## monolayer of MoS2, one impact of a neutral 5 eV Cl atom, incident along the normal, aimed at a point 0.1 Å from the highest Mo atom, on a line that passes 1.77 Å from S at the top and 1.80 Å from S at the top, slab at 0 K
r²SCAN molecular dynamics results
remark: not checked against measurements; one trajectory, not a mean
reflected Cl kinetic energy: 1.41 eV
reflected Cl energy as a percentage of its incident energy: 28.2 %
polar exit angle θ<sub>f</sub> of scattered Cl, measured from the normal: 33 deg
angle between the incoming and outgoing velocity vectors of the reflected chlorine: 147 deg

## bare Ru(0001), one impact of a neutral 25 eV Cl atom, incident along the normal, aimed at a point 0.1 Å from the highest Ru atom, on a line that passes 0.10 Å from Ru at the top and 1.48 Å from Ru 2.0 Å below the top, slab at 0 K
r²SCAN molecular dynamics results
remark: not checked against measurements; one trajectory, not a mean
reflected Cl kinetic energy: 5.48 eV
reflected Cl energy as a percentage of its incident energy: 21.9 %
polar exit angle θ<sub>f</sub> of scattered Cl, measured from the normal: 18 deg
angle between the incoming and outgoing velocity vectors of the reflected chlorine: 162 deg

## fluorinated monoclinic HfO<sub>2</sub>(-111) surface with 18.3 F atoms per nm², one impact of a neutral 5 eV Cl atom, incident along the normal, on a line that passes 1.14 Å from F 1.0 Å above the top and 1.30 Å from Hf 0.5 Å below the top, slab at 0 K
r²SCAN molecular dynamics results
remark: not checked against measurements; the total energy wasn't well conserved; one trajectory, not a mean
reflected Cl kinetic energy: 0.34 eV
reflected Cl energy as a percentage of its incident energy: 6.8 %